DFT results

formula, space group, system, theory, remark, result
am-InGaZnO4 with a surface OH concentration of 6.9 per nm², -, "N atom (in C8H19N2Ta; bonded to 2 C and Ta) of the adsorbed product of the step O-H* + O-Ta(NtBu)(NEt2)2* → (O)2Ta(NtBu)(NEt2)* + HNEt2 (earlier: Ta(NtBu)(NEt2)3 binds at O-H and loses NEt2 as HNEt2), adsorption density 0.86 nm⁻²", r2SCAN+rVV10, "one small patch, and a learned potential made the glass; the surface is metastable, as it has a lower form; the product may have lower forms", interatomic distance between bonded N and C atoms 1.47 angstrom; interatomic distance between bonded N and Ta atoms 1.99 angstrom; perpendicular height above the outermost heavy atom of the adsorbate-free substrate 2.4 angstrom
cubic cobalt aluminide, "Pm-3m, cubic", "randomly placed interstitial O atoms, concentration of 2.8 per 100 lattice sites, magnetic moments initialized parallel", DFT-PBEsol, the interstitials may not be on their most stable site, mass density 6.25 g cm⁻³; ΔV/V0 vs. the defect-free crystal with equal site count (uncertainty ≥ 0.5 percentage points) 2.8 %
β-Si3N4(0001) with 6.0 NH2 and 6.0 NH per nm², -, "band of the Hf-N stretch of NH2 bonded to Hf (mixed with the rock of CH3 bonded to N; 2 modes per cell) at the reacting site before the step N-Hf(NH2)(NMe2)2* + NH3 → N-Hf(NH2)2(NMe2)* + HNMe2 (earlier: Hf(NMe2)4 binds at N-H and loses NMe2 as HNMe2, then NH3 replaces the grafted group's NMe2 with NH2, releasing HNMe2), 1.5 nm² cell", r2SCAN+rVV10, "less sure, as it couples to atoms that were held", relative contribution of the named vibration to the band 31 %
BH2OC(CF3)(CHC(CF3)(O)) adsorbed on Ir(100), -, -, detailed balance with unit sticking on optB88-vdW//rev-vdW-DF2, "the same calculation in rev-vdW-DF2 missed its lab check on binding energies; a lower, chelated state may have been missed; some starts fell apart, so it may be short-lived", log10(kd/s⁻¹) for desorption at 200 °C -0.4; log10(kd/s⁻¹) for desorption at 300 °C 3.0; log10(kd/s⁻¹) for desorption at 400 °C 5.3
clean Si0.25Ge0.75(001) with the 2×1 reconstruction, -, "band of the Si-Si stretch of SiH bonded to two Cl and Si (mixed with the symmetric Si-Cl stretch of Cl bonded to Si; motion of the slab's own bonds; one mode per cell) at the reacting site after the step SiH2Cl2(g) → SiHCl2* + H* (at the two atoms of one dimer (bare Si and bare Si)), in-plane cell area of 2.5 nm²", DFT-PBEsol, "not checked against measurements; the product may have lower forms; rough, from few k-points", in-plane infrared intensity Ix + Iy per cell 4.0 km/mol
amorphous indium-zinc oxide (1:2 In:Zn), -, "In atom (bonded to 6 O; 3.78 Å from the defect) at an O vacancy holding one H (charge -1; as H on metal; the missing O was bonded to 2 In and 2 Zn; nearest metals Zn at 1.9 Å, In at 2.1 Å, Zn at 2.4 Å, In at 2.5 Å and Zn at 2.9 Å)", HSE06 on r2SCAN geometries, "such values missed their lab check, which had only other elements; a learned potential made the glass; it may ionize in a larger cell; metals trap two of the electrons, and in HSE06 such forms are almost never as stable as charge +1; includes a lasting rearrangement of the glass; the sign means little, as η is near 1", ¹¹⁵In quadrupolar coupling constant C_Q 106 MHz
α-cristobalite SiO2(101) with 4.9 single silanols per nm², -, "band of the Si-O stretch of OH bonded to Hf and Si (one mode per cell) at the reacting site after the step O-HfCl(OH)2* + H2O → O-Hf(OH)3* + HCl (earlier: HfCl4 binds at O-H and loses Cl as HCl, then H2O replaces the grafted group's Cl with OH, releasing HCl (twice)), 1.6 nm² cell", r2SCAN+rVV10, not checked against measurements; the product may have lower forms, surface-normal component of the infrared intensity per cell 31 km/mol
Si on Hf's site near the interface of monoclinic HfO2(001) on amorphous SiO2, -, "m-HfO2, 0.4 Å from interface 2, 7×O coordination", TASK, one site in one model; includes a wider rearrangement of the stack; not converged with the cell's size; the same calculation in HSE06 missed its lab check, effective correlation energy U for defect charge q = -1 -0.23 eV
cubic aluminum phosphide, "F-43m, cubic", "Cd on Al's site at the P core of the 30° Shockley partial, Burgers vector 1/6⟨112⟩, line along ⟨110⟩, glide plane (111), core structure: glide set, with its core atoms paired along the line, one defect per 15.5 Å of line", dielectric-dependent r2SCAN hybrid on r2SCAN geometries, "the same calculation in r2SCAN missed its lab check in Si; includes the potential of a charged line, which depends on the cell", binding energy to the dislocation in charge state -1 (positive = attractive) 0.65 eV
"Cs single atom + V_S(top) + V_S(bottom), same column, in free-standing 1H-NbS2 monolayer", -, "adsorbed state, relaxed", rev-vdW-DF2, the same calculation in r2SCAN+rVV10 missed its lab check, "atom–sheet distance, measured from the sheet's mid-plane 3.66 angstrom"
(2×2)-O_fcc/Pt(111) at θ_O = 0.25, -, "surface Pt atom (bonded to 9 Pt, and to C of the adsorbate; 1.0 Å below the adsorbate-free surface's top heavy atom; one of 2 alike) beside the adsorbed product of the step Ru(dmbd)(CO)3 → C9H9O3Ru* + H* (Ru(dmbd)(CO)3 dissociates at a C-H bond of one of the diene's methyls; dmbd = 2,3-dimethylbutadiene), adsorption density 0.94 nm⁻²", r2SCAN ΔSCF on r2SCAN+rVV10 geometries, "its lab check passed, but had no case like this; the program warned about the relaxation's electronic state; the product may have lower forms", "binding energy of the Pt 4f7/2 photoemission line (zero at the Fermi level, calibrated using one measured line) 71.33 eV; platinum 4f7/2 core-electron binding energy shift (ΔCEBE) from the same level in the substrate 0.27 eV; initial-state contribution to the substrate-referenced platinum 4f7/2 binding-energy shift -0.20 eV; Pt 4f7/2 core-level shift from the substrate line (final-state part only) 0.47 eV"
am-HfO2 with a surface OH concentration of 6.7 per nm², -, "B atom (bonded to 3 H, and to O of the surface) of intact adsorbed BH3, adsorption density 0.84 nm⁻²", r2SCAN ΔSCF on r2SCAN+rVV10 geometries, "its lab check passed, but had no case like this; one small patch, and a learned potential made the glass", "B 1s core-level binding energy (CLBE, from the surface's pre-adsorption vacuum level, aligned to one measured peak) 194.01 eV"